Simulation summary

We ran G0W0@ωB97X-D3(BJ)//ωB97X-D3(BJ) on gaseous GaH(OtBu) (name: (tert-butoxo)hydridogallium) (remark: not checked against measurements) and found that its binding energy of occupied level 7 (counted from the highest, with levels of like energy grouped) is 12.5 eV, its binding energy of occupied level 8 (counted from the highest, with levels of like energy grouped) is 12.6 eV, its binding energy of occupied level 9 (counted from the highest, with levels of like energy grouped) is 13.2 eV, its binding energy of occupied level 10 (counted from the highest, with levels of like energy grouped) is 13.8 eV, its binding energy of occupied level 11 (counted from the highest, with levels of like energy grouped) is 14.1 eV and its binding energy of occupied level 12 (counted from the highest, with levels of like energy grouped) is 14.4 eV.
When gaseous Hf(OH)3 (name: trihydroxohafnium) is calculated with G0W0@ωB97X-D3(BJ)//ωB97X-D3(BJ) (remark: not checked against measurements), the binding energy of occupied level 7 (counted from the highest, with levels of like energy grouped) is 30.4 eV and the binding energy of occupied level 8 (counted from the highest, with levels of like energy grouped) is 39.9 eV.
We ran G0W0@ωB97X-D3(BJ)//ωB97X-D3(BJ) on gaseous HfF(NH3) (name: amminefluorohafnium) (remark: not checked against measurements) and found that its binding energy of occupied level 7 (counted from the highest, with levels of like energy grouped) is 29.9 eV, its binding energy of occupied level 8 (counted from the highest, with levels of like energy grouped) is 33.8 eV and its binding energy of occupied level 9 (counted from the highest, with levels of like energy grouped) is 39.4 eV.
When gaseous CF3CH=CF2 (name: 1,1,3,3,3-pentafluoropropene) is calculated with G0W0@ωB97X-D3(BJ)//ωB97X-D3(BJ), the binding energy of occupied level 7 (counted from the highest, with levels of like energy grouped) is 17.1 eV, the binding energy of occupied level 8 (counted from the highest, with levels of like energy grouped) is 18.2 eV and the binding energy of occupied level 9 (counted from the highest, with levels of like energy grouped) is 19.1 eV.
We ran G0W0@ωB97X-D3(BJ)//ωB97X-D3(BJ) on gaseous GeEt2 (name: diethylgermanium) and found that its binding energy of occupied level 7 (counted from the highest, with levels of like energy grouped) is 13.7 eV, its binding energy of occupied level 8 (counted from the highest, with levels of like energy grouped) is 14.6 eV, its binding energy of occupied level 9 (counted from the highest, with levels of like energy grouped) is 15.1 eV, its binding energy of occupied level 10 (counted from the highest, with levels of like energy grouped) is 15.9 eV and its binding energy of occupied level 11 (counted from the highest, with levels of like energy grouped) is 19.8 eV.
When gaseous HfCl3(SMe) (name: trichloro(methanethiolato)hafnium) is calculated with G0W0@ωB97X-D3(BJ)//ωB97X-D3(BJ) (remark: not checked against measurements), the binding energy of occupied level 7 (counted from the highest, with levels of like energy grouped) is 13.5 eV, the binding energy of occupied level 8 (counted from the highest, with levels of like energy grouped) is 13.8 eV, the binding energy of occupied level 9 (counted from the highest, with levels of like energy grouped) is 15.9 eV, the binding energy of occupied level 10 (counted from the highest, with levels of like energy grouped) is 20.7 eV, the binding energy of occupied level 11 (counted from the highest, with levels of like energy grouped) is 24.8 eV and the binding energy of occupied level 12 (counted from the highest, with levels of like energy grouped) is 24.8 eV.
When gaseous Rh(acac)2 (name: bis(acetylacetonato)rhodium) is calculated with G0W0@ωB97X-D3(BJ)//ωB97X-D3(BJ) (remark: not checked against measurements), the binding energy of occupied level 7 (counted from the highest, with levels of like energy grouped) is 9.7 eV, the binding energy of occupied level 8 (counted from the highest, with levels of like energy grouped) is 9.7 eV, the binding energy of occupied level 9 (counted from the highest, with levels of like energy grouped) is 10.6 eV, the binding energy of occupied level 10 (counted from the highest, with levels of like energy grouped) is 10.8 eV, the binding energy of occupied level 11 (counted from the highest, with levels of like energy grouped) is 11.6 eV and the binding energy of occupied level 12 (counted from the highest, with levels of like energy grouped) is 11.9 eV.
When gaseous Te(NH2) (name: amidotellurium) is calculated with G0W0@ωB97X-D3(BJ)//ωB97X-D3(BJ) (remark: not checked against measurements), the binding energy of occupied level 7 (counted from the highest, with levels of like energy grouped) is 13.6 eV, the binding energy of occupied level 8 (counted from the highest, with levels of like energy grouped) is 17.3 eV, the binding energy of occupied level 9 (counted from the highest, with levels of like energy grouped) is 18.9 eV, the binding energy of occupied level 10 (counted from the highest, with levels of like energy grouped) is 19.8 eV and the binding energy of occupied level 11 (counted from the highest, with levels of like energy grouped) is 27.1 eV.
When gaseous Ir(EtCp)(C2H4) (name: (ethylcyclopentadienyl)(ethylene)iridium) is calculated with G0W0@ωB97X-D3(BJ)//ωB97X-D3(BJ) (remark: not checked against measurements), the binding energy of occupied level 7 (counted from the highest, with levels of like energy grouped) is 12.5 eV, the binding energy of occupied level 8 (counted from the highest, with levels of like energy grouped) is 12.8 eV, the binding energy of occupied level 9 (counted from the highest, with levels of like energy grouped) is 13.4 eV, the binding energy of occupied level 10 (counted from the highest, with levels of like energy grouped) is 13.5 eV, the binding energy of occupied level 11 (counted from the highest, with levels of like energy grouped) is 14.0 eV and the binding energy of occupied level 12 (counted from the highest, with levels of like energy grouped) is 14.4 eV.
We ran G0W0@ωB97X-D3(BJ)//ωB97X-D3(BJ) on gaseous Mo(cod) (name: (1,5-cyclooctadiene)molybdenum) (remark: not checked against measurements) and found that its binding energy of occupied level 7 (counted from the highest, with levels of like energy grouped) is 8.9 eV, its binding energy of occupied level 8 (counted from the highest, with levels of like energy grouped) is 10.8 eV, its binding energy of occupied level 9 (counted from the highest, with levels of like energy grouped) is 11.6 eV, its binding energy of occupied level 10 (counted from the highest, with levels of like energy grouped) is 11.8 eV, its binding energy of occupied level 11 (counted from the highest, with levels of like energy grouped) is 12.1 eV and its binding energy of occupied level 12 (counted from the highest, with levels of like energy grouped) is 13.0 eV.
When gaseous W(CO)4(thf) (name: tetracarbonyl(tetrahydrofuran)tungsten) is calculated with G0W0@ωB97X-D3(BJ)//ωB97X-D3(BJ) (remark: not checked against measurements), the binding energy of occupied level 7 (counted from the highest, with levels of like energy grouped) is 13.6 eV, the binding energy of occupied level 8 (counted from the highest, with levels of like energy grouped) is 13.9 eV, the binding energy of occupied level 9 (counted from the highest, with levels of like energy grouped) is 14.0 eV, the binding energy of occupied level 10 (counted from the highest, with levels of like energy grouped) is 14.2 eV, the binding energy of occupied level 11 (counted from the highest, with levels of like energy grouped) is 14.8 eV and the binding energy of occupied level 12 (counted from the highest, with levels of like energy grouped) is 15.0 eV.
When gaseous MoCp2F (name: bis(cyclopentadienyl)fluoromolybdenum) is calculated with G0W0@ωB97X-D3(BJ)//ωB97X-D3(BJ) (remark: not checked against measurements), the binding energy of occupied level 7 (counted from the highest, with levels of like energy grouped) is 9.7 eV, the binding energy of occupied level 8 (counted from the highest, with levels of like energy grouped) is 10.0 eV, the binding energy of occupied level 9 (counted from the highest, with levels of like energy grouped) is 11.9 eV, the binding energy of occupied level 10 (counted from the highest, with levels of like energy grouped) is 12.3 eV, the binding energy of occupied level 11 (counted from the highest, with levels of like energy grouped) is 12.5 eV and the binding energy of occupied level 12 (counted from the highest, with levels of like energy grouped) is 12.8 eV.
We ran G0W0@ωB97X-D3(BJ)//ωB97X-D3(BJ) on gaseous W(tBu)Cl5 (name: (tert-butyl)pentachlorotungsten) (remark: not checked against measurements) and found that its binding energy of occupied level 7 (counted from the highest, with levels of like energy grouped) is 12.4 eV, its binding energy of occupied level 8 (counted from the highest, with levels of like energy grouped) is 12.6 eV, its binding energy of occupied level 9 (counted from the highest, with levels of like energy grouped) is 12.9 eV, its binding energy of occupied level 10 (counted from the highest, with levels of like energy grouped) is 13.4 eV, its binding energy of occupied level 11 (counted from the highest, with levels of like energy grouped) is 13.6 eV and its binding energy of occupied level 12 (counted from the highest, with levels of like energy grouped) is 13.8 eV.
When gaseous Si(OMe)3(OtBu) (name: (tert-butoxy)trimethoxysilane) is calculated with G0W0@ωB97X-D3(BJ)//ωB97X-D3(BJ), the binding energy of occupied level 7 (counted from the highest, with levels of like energy grouped) is 12.7 eV, the binding energy of occupied level 8 (counted from the highest, with levels of like energy grouped) is 13.1 eV, the binding energy of occupied level 9 (counted from the highest, with levels of like energy grouped) is 13.6 eV, the binding energy of occupied level 10 (counted from the highest, with levels of like energy grouped) is 14.1 eV, the binding energy of occupied level 11 (counted from the highest, with levels of like energy grouped) is 15.1 eV and the binding energy of occupied level 12 (counted from the highest, with levels of like energy grouped) is 15.1 eV.
We ran G0W0@ωB97X-D3(BJ)//ωB97X-D3(BJ) on gaseous AsCl2Br (name: bromodichloroarsine) and found that its binding energy of occupied level 7 (counted from the highest, with levels of like energy grouped) is 14.7 eV and its binding energy of occupied level 8 (counted from the highest, with levels of like energy grouped) is 19.7 eV.
We ran G0W0@ωB97X-D3(BJ)//ωB97X-D3(BJ) on gaseous SiMe3(SMe) (name: (methanethiolato)trimethylsilane) and found that its binding energy of occupied level 7 (counted from the highest, with levels of like energy grouped) is 14.4 eV, its binding energy of occupied level 8 (counted from the highest, with levels of like energy grouped) is 14.6 eV, its binding energy of occupied level 9 (counted from the highest, with levels of like energy grouped) is 15.0 eV and its binding energy of occupied level 10 (counted from the highest, with levels of like energy grouped) is 15.8 eV.
We ran G0W0@ωB97X-D3(BJ)//ωB97X-D3(BJ) on gaseous Ta(OMe) (name: methoxotantalum) (remark: not checked against measurements) and found that its binding energy of occupied level 7 (counted from the highest, with levels of like energy grouped) is 22.9 eV and its binding energy of occupied level 8 (counted from the highest, with levels of like energy grouped) is 31.2 eV.
We ran G0W0@ωB97X-D3(BJ)//ωB97X-D3(BJ) on gaseous ZrO(OH) (name: hydroxooxozirconium) (remark: not checked against measurements) and found that its binding energy of occupied level 7 (counted from the highest, with levels of like energy grouped) is 25.7 eV, its binding energy of occupied level 8 (counted from the highest, with levels of like energy grouped) is 30.0 eV, its binding energy of occupied level 9 (counted from the highest, with levels of like energy grouped) is 37.5 eV and its binding energy of occupied level 10 (counted from the highest, with levels of like energy grouped) is 38.0 eV.
When gaseous Al(CF3)2 (name: bis(trifluoromethyl)aluminium) is calculated with G0W0@ωB97X-D3(BJ)//ωB97X-D3(BJ) (remark: not checked against measurements), the binding energy of occupied level 7 (counted from the highest, with levels of like energy grouped) is 15.7 eV, the binding energy of occupied level 8 (counted from the highest, with levels of like energy grouped) is 16.8 eV, the binding energy of occupied level 9 (counted from the highest, with levels of like energy grouped) is 19.1 eV, the binding energy of occupied level 10 (counted from the highest, with levels of like energy grouped) is 19.8 eV, the binding energy of occupied level 11 (counted from the highest, with levels of like energy grouped) is 19.9 eV and the binding energy of occupied level 12 (counted from the highest, with levels of like energy grouped) is 23.3 eV.
We ran G0W0@ωB97X-D3(BJ)//ωB97X-D3(BJ) on gaseous MoF4(NH2) (name: amidotetrafluoromolybdenum) (remark: not checked against measurements) and found that its binding energy of occupied level 7 (counted from the highest, with levels of like energy grouped) is 15.7 eV, its binding energy of occupied level 8 (counted from the highest, with levels of like energy grouped) is 16.2 eV, its binding energy of occupied level 9 (counted from the highest, with levels of like energy grouped) is 17.0 eV, its binding energy of occupied level 10 (counted from the highest, with levels of like energy grouped) is 17.7 eV, its binding energy of occupied level 11 (counted from the highest, with levels of like energy grouped) is 18.7 eV and its binding energy of occupied level 12 (counted from the highest, with levels of like energy grouped) is 28.0 eV.
When gaseous Ti(OH)3 (name: trihydroxotitanium) is calculated with G0W0@ωB97X-D3(BJ)//ωB97X-D3(BJ) (remark: not checked against measurements), the binding energy of occupied level 7 (counted from the highest, with levels of like energy grouped) is 30.0 eV.
We ran G0W0@ωB97X-D3(BJ)//ωB97X-D3(BJ) on gaseous SnCl2(NH2) (name: amidodichlorotin) (remark: not checked against measurements) and found that its binding energy of occupied level 7 (counted from the highest, with levels of like energy grouped) is 12.5 eV, its binding energy of occupied level 8 (counted from the highest, with levels of like energy grouped) is 12.9 eV, its binding energy of occupied level 9 (counted from the highest, with levels of like energy grouped) is 13.3 eV, its binding energy of occupied level 10 (counted from the highest, with levels of like energy grouped) is 13.4 eV, its binding energy of occupied level 11 (counted from the highest, with levels of like energy grouped) is 13.8 eV and its binding energy of occupied level 12 (counted from the highest, with levels of like energy grouped) is 16.4 eV.
We ran G0W0@ωB97X-D3(BJ)//ωB97X-D3(BJ) on gaseous TeO(OH) (name: hydroxooxotellurium) (remark: not checked against measurements) and found that its binding energy of occupied level 7 (counted from the highest, with levels of like energy grouped) is 12.6 eV, its binding energy of occupied level 8 (counted from the highest, with levels of like energy grouped) is 13.0 eV, its binding energy of occupied level 9 (counted from the highest, with levels of like energy grouped) is 13.8 eV, its binding energy of occupied level 10 (counted from the highest, with levels of like energy grouped) is 14.0 eV, its binding energy of occupied level 11 (counted from the highest, with levels of like energy grouped) is 16.5 eV and its binding energy of occupied level 12 (counted from the highest, with levels of like energy grouped) is 19.8 eV.
When gaseous InCl2(OH2) (name: aquadichloroindium) is calculated with G0W0@ωB97X-D3(BJ)//ωB97X-D3(BJ) (remark: not checked against measurements), the binding energy of occupied level 7 (counted from the highest, with levels of like energy grouped) is 13.0 eV, the binding energy of occupied level 8 (counted from the highest, with levels of like energy grouped) is 13.5 eV, the binding energy of occupied level 9 (counted from the highest, with levels of like energy grouped) is 15.1 eV, the binding energy of occupied level 10 (counted from the highest, with levels of like energy grouped) is 16.7 eV, the binding energy of occupied level 11 (counted from the highest, with levels of like energy grouped) is 20.5 eV and the binding energy of occupied level 12 (counted from the highest, with levels of like energy grouped) is 23.9 eV.